With DFT (r2SCAN), we obtain for polar orthorhombic (Pca21) HfO2 with Ti on 6.25% of the cation sites ((001) film at -2% biaxial strain, one quasi-random Hf30Ti2O64 cell, uniform polarization reversal through the tetragonal structure) (remark: the same calculation in r2SCAN+rVV10 missed its lab check; real films switch at far lower fields) an intrinsic coercive field for forward switching, from the steepest slope of the energy path of 20.1 MV/cm and an E_c,int from the path's maximum slope, backward direction of 20.4 MV/cm. With r2SCAN+rVV10, we obtain for lanthanum-doped Hf0.5Zr0.5O2 in the polar Pca2_1 phase, La on 6.25% of cation sites with compensating V_O on 1.56% of O sites ((111) layer under equibiaxial strain of +2%, one Hf15Zr15La2O63 special quasi-random cell, domain-wall-free switching through Pbcm with oxygen displaced across the cation layers) (remark: this method missed its lab check; real films switch at far lower fields) an intrinsic coercive field for forward switching, from the steepest slope of the energy path of 17.8 MV/cm and an E_c,int from the path's maximum slope, backward direction of 16.1 MV/cm. Calculations on gadolinium-doped Hf0.5Zr0.5O2 in the polar Pca2_1 phase, Gd on 6.25% of cation sites with compensating V_O on 1.56% of O sites ((111) layer under equibiaxial strain of 0%, one Hf15Zr15Gd2O63 special quasi-random cell, domain-wall-free switching through Pbcm with oxygen displaced across the cation layers) with r2SCAN+rVV10 (remark: this method missed its lab check; real films switch at far lower fields) yield an intrinsic coercive field for forward switching, from the steepest slope of the energy path of 17.4 MV/cm and an E_c,int from the path's maximum slope, backward direction of 16.3 MV/cm. With DFT (r2SCAN), we obtain for wz-AlN with a cation-site Sc concentration of 29.2% (cell relaxed to zero stress, single Al34Sc14N48 SQS, all units switched together via the layered hexagonal phase) (remark: the same calculation in r2SCAN+rVV10 missed its lab check; real films switch at far lower fields) an intrinsic coercive field for forward switching, from the steepest slope of the energy path of 16.5 MV/cm and an E_c,int from the path's maximum slope, backward direction of 16.2 MV/cm.